Within r2SCAN+U, the barium holmium cobalt oxide BaHoCo4O7 in Cmc21 is found to have a splitting between the top valence band and the next same-spin band of 0.00 eV.
SrMnB2O6 in R-3 was studied in r2SCAN+U, where its splitting between the top valence band and the next same-spin band equals 0.02 eV.
Within r2SCAN meta-GGA, the potassium lithium copper fluoride K2LiCu3F12 in C2 is found to have a splitting between the top valence band and the next same-spin band of 0.01 eV.
CsFeHfS3 in P-1 was studied in r2SCAN meta-GGA, where its splitting between the top valence band and the next same-spin band equals 0.17 eV.
Within r2SCAN meta-GGA, the barium actinium iridium oxide Ba4AcIr3O12 in C2/m is found to have a splitting between the top valence band and the next same-spin band of 0.08 eV.
FeCuGdBaO5 in P4mm was studied in r2SCAN+U, where its splitting between the top valence band and the next same-spin band equals 0.62 eV.
the thallium lead uranium selenide Tl3Pb2USe6 in C2/m was studied in r2SCAN+rVV10, where its splitting between the top valence band and the next same-spin band equals 0.00 eV.
ordered K1.5Na0.5RuO4 in C2/c was studied in r2SCAN meta-GGA, where its splitting between the top valence band and the next same-spin band equals 0.00 eV.